Simulation summary

## the gas-phase reaction RhF6 → RhF5 + F
optB88-vdW//PBE0-D3(BJ) results
remark: not checked against measurements
enthalpy of reaction at 298 K: 289.0 kJ/mol

## gas-phase reaction AlH3(NEtMe2) → AlH(NEtMe2) + H2
PBE0-D3(BJ) results
remark: not checked against measurements
enthalpy of reaction at 298 K: 183.6 kJ/mol
reaction entropy change at 298 K, 1 bar: 125 J/(mol K)

## MoI₄ + NH₃ → MoH(NH₂)I₄ (gas phase, oxidative addition)
r²SCAN-D4//ωB97X-D3(BJ) results
remark: the same calculation in ωB97M-V missed its lab check on transition metals' reaction enthalpies
ΔH_rxn at 298 K: 74.1 kJ/mol

## gas-phase reaction Rh(dmap)3 + NH3 → Rh(NH2)(dmap)2 + Hdmap, dmap: 1-dimethylamino-2-propoxo
ωB97M-V//PBE0-D3(BJ) results
remark: not checked against measurements
enthalpy of reaction at 298 K: 73.3 kJ/mol
ΔG (298 K, 1 bar): 45 kJ/mol
ΔG (500 K, 1 bar): 28 kJ/mol
ΔG (700 K, 1 bar): 11 kJ/mol

## the gas-phase reaction Hf(CH3)2Cp2 + SiF(OH)(OSiH3)2 → Hf(OSiF(OSiH3)2)(CH3)Cp2 + CH4, second reactant: a molecular model of a silanol beside a fluoride; surface modeled: silica
PW6B95-D3(BJ)//ωB97X-D3(BJ) results
remark: not checked against measurements
ΔH_rxn at 298 K: -214.2 kJ/mol

## addition channel of the gas-phase RuO₄ + BH₃ reaction leading to RuH(O)₃(BH₂O)
PW6B95-D3(BJ)//ωB97X-D3(BJ) results
remark: not checked against measurements; a species has a lower, rearranged form
ΔH_rxn at 298 K: -84.0 kJ/mol

## gas-phase reaction Ru(C2H5)Cp(CO)2 → RuHCp(CO)2 + C2H4
r²SCAN+rVV10//PBE0-D3(BJ) results
remark: not checked against measurements
enthalpy of reaction at 298 K: 72.4 kJ/mol

## gas-phase reaction Ti(C5Me5)(OMe)3 → Ti(C5Me5)H(OMe)2 + HCHO
CCSD(T)//PBE0-D3(BJ) results
remark: not checked against measurements
enthalpy of reaction at 298 K: 211.0 kJ/mol

## the gas-phase ligand exchange SnCl4 + AlH(CH3)2 → SnHCl3 + Al(CH3)2Cl
ωB97M-V//ωB97X-D3(BJ) results
remark: not checked against measurements
ΔH_rxn at 298 K: -104.9 kJ/mol
ΔG of reaction at 100 °C and 1 bar: -109.7 kJ/mol
ΔG of reaction at 200 °C and 1 bar: -111.2 kJ/mol
ΔG of reaction at 300 °C and 1 bar: -112.7 kJ/mol
ΔG of reaction at 400 °C and 1 bar: -114.3 kJ/mol

## gas-phase reaction cyclo[C(C(CH2)(CH3))CHCHC(CH3)CHCH] → cyclo[C(C(CH2)(CH3))CHCHC(CH2)CHCH] + H
optB88-vdW//PBE0-D3(BJ) results
remark: not checked against measurements
enthalpy of reaction at 298 K: 356.1 kJ/mol

## gas-phase reaction ZnCl(O2CH) → ZnHCl + CO2
PBE0-D3(BJ) results
remark: not checked against measurements
enthalpy of reaction at 298 K: 51.3 kJ/mol
reaction entropy change at 298 K, 1 bar: 131 J/(mol K)

## gas-phase reaction SnCp2 + H2O → SnCp(OH) + CpH
ωB97M(2)//PBE0-D3(BJ) results
remark: not checked against measurements
enthalpy of reaction at 298 K: 27.7 kJ/mol

## the gas-phase reaction SiH3Me + NH3 → SiH3(NH2) + CH4
ωB97M-V//PBE0-D3(BJ) results
enthalpy of reaction at 298 K: -46.8 kJ/mol
ΔG (298 K, 1 bar): -48 kJ/mol
ΔG (500 K, 1 bar): -48 kJ/mol
ΔG (700 K, 1 bar): -48 kJ/mol

## the gas-phase reaction SbH2(OMe) → SbH3 + HCHO
r²SCAN-D4//PBE0-D3(BJ) results
remark: not checked against measurements
enthalpy of reaction at 298 K: 93.3 kJ/mol

## gas-phase reaction YH3 + NH3 → YH2(NH2) + H2
r²SCAN-D4//PBE0-D3(BJ) results
remark: not checked against measurements
enthalpy of reaction at 298 K: -119.0 kJ/mol

## gas-phase reaction TiCp2Me2 + H2O → TiCp2Me(OH) + CH4
r²SCAN-D4//PBE0-D3(BJ) results
remark: not checked against measurements
enthalpy of reaction at 298 K: -150.1 kJ/mol